We ran DFT (PBE) on ScInN2 (Pm) (remark: doubtful: it includes the strain energy of another functional's geometry) and found that its energy per atom referenced to the P2/m atomic arrangement is -10.67 meV atom⁻¹.
We ran SevenNet-l3i5 (machine-learned potential) on NbTaO5 (Amm2) (remark: doubtful: the cells may differ in a second way, such as a distortion that only some of them made, so their differences needn't come from the stated change) and found that its energy per atom referenced to the P2/m atomic arrangement is -1.151 meV atom⁻¹.
We ran DFT (PBEsol) on NbTaHf2C4 (Imma) (Imma ordering, 62% unlike pairs) (remark: doubtful: it includes the strain energy of another functional's geometry) and found that its energy per atom referenced to the P2/m atomic arrangement is 8.593 meV atom⁻¹.
When AlGaY2N4 (Imma) (Imma ordering, 62% unlike pairs) is calculated with AM05 (remark: doubtful: it includes the strain energy of another functional's geometry), the energy per atom referenced to the P2/m atomic arrangement is 71.82 meV atom⁻¹.
When NaLi2F3 (P21/m) is calculated with PBE+D4 (remark: doubtful: it includes the strain energy of another functional's geometry), the energy per atom referenced to the P2/m atomic arrangement is -19.63 meV atom⁻¹.
When Sn2S3Se (Cm) (Cm configuration) is calculated with PBE+D3(BJ), the energy per atom referenced to the P2/m atomic arrangement is 0.093 meV atom⁻¹.
We ran PET-OMAD-S (machine-learned potential) on MoW3 (C2/m) (R-3m configuration) and found that its energy per atom referenced to the P2/m atomic arrangement is 0.092 meV atom⁻¹.
When ZrHf2C3 (P21/m) is calculated with DFT (PBE) (remark: doubtful: it includes the strain energy of another functional's geometry), the energy per atom referenced to the P2/m atomic arrangement is -0.406 meV atom⁻¹.